Simulation summary

According to HSE06, an In-for-Hf substitution adjacent to a Ta-for-Hf substitution (In(Hf)–Ta(Hf)) in monoclinic hafnium dioxide (#14) (charge -1, spin 1/2, about C1 symmetry, nucleus: Ta with 7 O at 2.01 to 2.23 Å, part of the defect and with the most spin) (remark: transition-metal guests' couplings missed their lab check; the orbital term is left out, and may be large; the isotropic part lacks core polarization; in a test radical the isotropic part was over 25% off the all-electron value) has a dipolar hyperfine coupling constant of ¹⁸¹Ta (T in A∥ = a_iso + 2T) of 79.4 MHz.